First-principles data

## MoIrCo3Ni3 (P-4m2), neutral Mo vacancy, 32-atom cell
PBEsol+DMFT results
largest paramagnetic-state d-shell local moment at long times: 0.769 μ_B
highest instantaneous on-site magnetic moment of the d electrons: 1.794 μ_B

## CoSrTeO5 (C2/c, monoclinic)
PBEsol+DMFT results
largest paramagnetic-state d-shell local moment at long times: 2.854 μ_B
highest instantaneous on-site magnetic moment of the d electrons: 2.883 μ_B